DFT results

ordered Cd0.2Hg0.6Zn0.2S (R3m) | Stillinger-Weber (force field) (remark: without LO-TO splitting) | highest Γ-point phonon frequency: 444 cm⁻¹
Al3CuNiCo (P3m1), ε_biax = +1.6% in the (11-20) plane | EAM (force field) | atomic volume: 13.7 Å3/atom